Calculated properties

| compound | space group | system | functional | remark | result |
|---|---|---|---|---|---|
| TiO2(001) (anatase, hydroxylated, terminal OH at 4.7 nm⁻²) | - | N atom (in C8H25HfN4; bonded to H, 2 C and Hf) of reacted Hf(NMe2)4 (turned into C8H25HfN4 (with H from the slab, on O and Ti)), adsorbed at a surface density of 0.78 × 10¹⁴ per cm² | HSE06 ΔSCF on r²SCAN+rVV10 geometries | not checked against measurements; the real surface's full reconstruction is left out; other products may be lower | N 1s XPS chemical shift vs. N bonded to 2 C and one Hf in gaseous tetrakis(dimethylamido)hafnium 2.18 eV |
| gaseous SnCl3(NHtBu) | - | name: (tert-butylamido)trichlorotin | ωB97X-D3(BJ) | - | q_Hirshfeld(Sn) 0.57 e; Hirshfeld charge on each Cl atom -0.18 e; Hirshfeld charge on the tert-butylamido ligand -0.05 e |
| La-substituted rutile TiO2 with interstitial lithium (8-f.u. supercell, 2 La_Ti, 2 Li_i) | - | lowest arrangement found, stress-free, space group Ima2 | PBEsol | not checked against measurements | minimum Γ-point optical phonon wavenumber (26-atom cell, without LO/TO splitting) 46 cm^-1; highest zone-centre optical phonon frequency in the 26-atom cell without LO-TO splitting 847 cm^-1 |
| an isolated pair of neutral Mg and K atoms | - | lowest electronic state found, the interaction energy over the bare nuclei's repulsion | scalar-relativistic r²SCAN | not checked against measurements | screening function χ at an internuclear separation of 2.6 Å 0.000781; screening function χ at an internuclear separation of 2.8 Å 0.000438; screening function χ at an internuclear separation of 3 Å 0.000181; screening function χ at an internuclear separation of 3.25 Å -3.45e-05; screening function χ at an internuclear separation of 3.5 Å -0.000161 |
| quartz (SiO2) | No. 154 | carbon incorporated on the silicon sublattice next to boron incorporated on the silicon sublattice, charge 0, C1 symmetry, local vibrational mode: the 3rd highest of 6 | r2SCAN | - | fractional contribution of the defect's boron atom to the kinetic energy of the mode 0.51; squared amplitude of the normalised mass-weighted eigenvector on one O atom at a distance of 1.38 Å from the defect B 0.13; fraction of the mode's kinetic energy on an O atom 1.36 Å from the defect's B (larger fraction of 2 such atoms) 0.12; kinetic energy distribution (KED) fraction for the more weakly contributing of 2 O atoms located 1.36 Å from the defect B 0.12; angle between the c axis and the displacement of the defect B atom 62 degrees |
| polar orthorhombic (Pca21) Hf0.5Zr0.5O2 with Al on 6.25% of the cation sites, Sc on 6.25% of the cation sites and compensating vacancies on 3.12% of the O sites | - | stress-free, one quasi-random Hf14Zr14Al2Sc2O62 cell, uniform polarization reversal through the tetragonal structure | LDA | the same calculation in r2SCAN+rVV10 missed its lab check; a more distorted form of the stress-free polar phase is lower; probably an upper bound; real films switch at far lower fields | forward intrinsic coercive field (maximum-slope estimate from the switching path) 15.9 MV/cm; backward intrinsic coercive field (maximum-slope estimate from the switching path) 11.8 MV/cm |
| cluster of 6 Ti atoms on Mo(110) | - | without surface reaction | RPBE | the same calculation in r2SCAN+rVV10 missed its lab check | energy of the heaped or upright form less the flat-lying form 1.81 eV |
| RuSi thermal ALD ([RuCl2(CO)3]2/purge/Si2H6/purge) on RuSi(110) (CsCl-type, Ru/Si-terminated) | - | doses: 10 Pa for 2 s then 100 Pa for 10 s, with 5 s purges | a mean-field microkinetic model on RPBE//rev-vdW-DF2 (worse than guessing on published processes) | this model missed its lab check; growth from the precursor alone may be false; the model has no sink for the precursor's carbon, so any that stays limits growth; some by-products' volatility is assumed; self-limited growth, off the film's composition; the amount may depend on the film's assumed reach | net Ru gain per ALD cycle at a substrate temperature of 200 °C 13 atoms/nm²; net Si gain per ALD cycle at a substrate temperature of 200 °C 19 atoms/nm²; net Ru gain per ALD cycle at a substrate temperature of 300 °C 15 atoms/nm²; net Si gain per ALD cycle at a substrate temperature of 300 °C 22 atoms/nm² |
| amorphous In-Zn-O with In:Zn = 2:1 | - | Zn atom (neighbours O at 1.86, 1.98, 2.03 and 2.15 Å; H at 1.75 Å; nearest metal Zn at 3.04 Å; 1.75 Å from the defect) at interstitial H (charge 0; as H on metal; nearest metals Zn at 1.7 Å, In at 2.1 Å, Zn at 3.0 Å, Zn at 3.3 Å and In at 3.4 Å) | LAK on r²SCAN geometries | a learned potential made the glass; the structure isn't a minimum in HSE06; the isotropic part lacks core polarization; this form is never the stable one in HSE06 | isotropic value of the ⁶⁷Zn hyperfine A tensor -77.0 MHz; smallest-magnitude ⁶⁷Zn A-tensor principal component -63.0 MHz; intermediate-magnitude principal value of the ⁶⁷Zn hyperfine tensor -68.0 MHz; ⁶⁷Zn hyperfine tensor eigenvalue of greatest magnitude -99.0 MHz |
| aqueous cleavage of the Si-O bond of Si(C2H5)(OH)2-OSiH3 (a cluster model of a low-k film or a silane's monolayer) by H3PO4 | - | with 3 extra explicit water molecules and 1 M etchant, via an associative route | ωB97M-V/SMD//B3LYP-D4 | this method missed its lab check; the change with temperature is unreliable | Gibbs free energy of activation ΔG‡ at 80 °C for the greatest climb from the reactants or any previously reached minimum 94.5 kJ/mol; log10 of the Eyring rate constant per bond (s⁻¹) at 80 °C and 1 M etchant -1.1; Gibbs free energy of activation ΔG‡ at 160 °C for the greatest climb from the reactants or any previously reached minimum 111.0 kJ/mol; log10 of the Eyring rate constant per bond (s⁻¹) at 160 °C and 1 M etchant -0.4 |
| β-Si3N4(0001) surface with OH and NH densities of 6.0 and 6.0 nm⁻², respectively | - | reaction O-H* + MoO2(acac)2 → O-MoO(OH)(acac)2* (MoO2(acac)2 = bis(acetylacetonato)dioxomolybdenum), cell footprint 1.50 nm², gas pressure set to 10 Pa | transition-state theory on ωB97M-V//r²SCAN+rVV10 | r2SCAN+rVV10 missed its lab check on sticking probabilities; a higher saddle may lie on the way; an unconfirmed saddle; from a constrained structure, not a true saddle; the slab has a lower form; with estimated vibrations | log10 of the rate constant from the adsorbed state in s⁻¹ at 250 °C -1.3 |
| amorphous mixed oxide of indium, gallium and zinc in the atomic proportions 1:1:4 | - | Ga atom (bonded to 4 O; 3.65 Å from the defect) at an O vacancy (charge +2; the missing O was bonded to 1 In and 3 Zn; nearest metals Zn at 1.9 Å, Zn at 2.1 Å, In at 2.2 Å, Zn at 2.5 Å and Zn at 3.6 Å) | r2SCAN | such values missed their lab check; a learned potential made the glass | NQCC C_Q for Ga-71 -13.4 MHz; quadrupolar asymmetry 0.75 |
| 4H-SiC | No. 186 | gold incorporated on the carbon sublattice, 4H, hex. C site, net charge +3, 1E+20 defects/cc, excl. free-carrier scattering, orientation avg. | r²SCAN + T-matrix and Boltzmann transport | this method missed its lab check on dopants that give free carriers; the defect's scattering is probably a little low | κph at T = 200 K 160 W/mK; κph at T = 400 K 107 W/mK; κph at T = 600 K 81.3 W/mK |
| a free-standing (011) film of 8 cation layers cut from polar orthorhombic (Pca21) HfO2 | - | polar axis c, 1×2 cell, with 3 × (F⁻ added on the positive face and O replaced by F on the negative face) per 74 Å² cell | one-shot HSE06 on r²SCAN+rVV10 orbitals and geometries | not checked against measurements; it may have no barrier to the lower form; only metastable; the k-mesh can miss a band edge | surface ionization energy at the positive end of the polarization 8.12 eV; ionization energy of the negative polar surface 7.50 eV; EA of the positively polarized surface 2.80 eV; electron affinity χ of the negatively poled surface 2.19 eV; calculated band gap (counting any surface states) 5.3 eV |
| Hf3Cu4Ge2 (hafnium copper germanide) | No. 189 | crystal structure from r2SCAN | r²SCAN + Boltzmann transport with a constant relaxation time | this method missed its lab check on Hall coefficients for a constant mean free path | initial slope dρ_H/dB of the ordinary Hall resistivity for B ∥ a at 295 K (negative if electron-like) -3.32 ×10⁻¹⁰ m³/C; low-field ordinary RH (295 K, H ∥ c) 2.51 ×10⁻¹⁰ m³/C; ordinary ⟨RH⟩ (295 K, B → 0, orientation average) -1.38 ×10⁻¹⁰ m³/C |
| F⁻-induced Ge–O bond scission in the GeO2 model cluster GeCl(OH)2-OGeH3 in water | - | 3 extra explicit H2O, [etchant] = 1 M, associative alternative to the lowest pathway found | PBE0-D3(BJ)/SMD//B3LYP-D4 | this method missed its lab check | Gibbs free energy of activation ΔG‡ at 25 °C for the greatest climb from the reactants or any previously reached minimum 70.4 kJ/mol |
| pristine (100) surface of TiN | - | reaction HexSH → SH* + C6H13* (HexSH = hexanethiol), cell footprint 1.16 nm², gas pressure set to 10 Pa | transition-state theory on r²SCAN+rVV10 | this method missed its lab check on sticking probabilities; crowded by its periodic images; the product can fall back, so it assumes a further step that takes 1 s; with estimated vibrations | log10 of the site-normalized net reaction rate in s⁻¹ at 150 °C, with competing channels neglected 1.8; log10 of the site-normalized net reaction rate in s⁻¹ at 250 °C, with competing channels neglected 1.6; log10 of the site-normalized net reaction rate in s⁻¹ at 350 °C, with competing channels neglected 0.8; log10 of the site-normalized net reaction rate in s⁻¹ at 450 °C, with competing channels neglected -1.0 |
| AlN (wurtzite) | - | monodomain (0001) layer at a biaxial strain of -2% | PBEsol | not checked against measurements | C11 415 GPa; C12 165 GPa; C13 110 GPa; C33 412 GPa; C44 103 GPa |
| bare Ru(0001) | - | reaction triazole → C2H2N3* + H* (by C-H scission; triazole = 1,2,4-triazole), 1.01 nm² cell | r²SCAN+rVV10 | this method missed its lab check on barriers | barrier height measured from the adsorbed state 0.38 eV; transition-state energy referenced to the reactants at infinite separation -1.24 eV |
| low-density non-crystalline InGaZnO4 (mass density 5.53 g/cm³) | - | H atom (neighbours Ga at 1.63 Å (which has 3 O), Zn at 1.73 Å (2 O); nearest O at 2.49 and 2.73 Å) at an O vacancy holding two H (charge 0; as two H on metals; the missing O was bonded to 1 Ga and 2 Zn; nearest metals Zn at 1.7 Å, Ga at 2.2 Å, Zn at 2.6 Å, Zn at 3.3 Å and Ga at 3.7 Å) | HSE06 on r²SCAN geometries | such values missed their lab check, which had only other elements; a learned potential made the glass; includes a lasting rearrangement of the glass | electric quadrupole coupling constant C_Q of the ²H nucleus 0.082 MHz; quadrupolar asymmetry 0.26 |
| gas-phase reaction [BaEt2]2 → 2 BaEt2 | - | - | ωB97M-V//PBE0-D3(BJ) | not checked against measurements | heat of dissociation at 298 K 216.0 kJ/mol; ΔG (298 K, 1 bar) 153 kJ/mol; ΔG (500 K, 1 bar) 112 kJ/mol; ΔG (700 K, 1 bar) 72 kJ/mol |
| oxygen vacancy (V_O) close to the interface between amorphous HfO2 and amorphous InGaZn4O7 | - | interface 2, depth 6.6 Å into a-InGaZn4O7, CN(Ga) = 1, CN(In) = 1, CN(Zn) = 2 | TASK | one site in one model; a lower structure may be missing; the same calculation in HSE06 missed its lab check | spacing of the (q/q−1) and (q+1/q) charge transition levels, U_eff = ε(q/q−1) − ε(q+1/q), at q = +1 -1.22 eV |
| C-type Y2O3 | - | copper incorporated on the yttrium sublattice, lattice site of multiplicity 8 and Wyckoff letter a, bonded to 6 O, bond lengths averaging 2.28 Å | r2SCAN | - | nearest-neighbour Cu–O distance, charge state +2 2.01 Å; off-center displacement of Cu (charge state +2) 0.00 Å; nearest-neighbour Cu–O distance, charge state +1 1.99 Å; off-center displacement of Cu (charge state +1) 0.00 Å; nearest-neighbour Cu–O distance, charge state 0 2.14 Å; off-center displacement of Cu (charge state 0) 0.01 Å |
| SiI2OCH3 adsorbed on Si-terminated ZrSi2(021) (axes c < a < b) | - | - | rev-vdW-DF2 | - | shortest O–Zr bond length between adsorbate and surface 2.43 Å; shortest adsorbate-surface Si-Si bond length 2.31 Å; shortest Si–Zr bond length between adsorbate and surface 3.33 Å; r(C–H) within the adsorbate 1.10 Å; r(C–O) within the adsorbate 1.45 Å; r(O–Si) within the adsorbate 1.69 Å |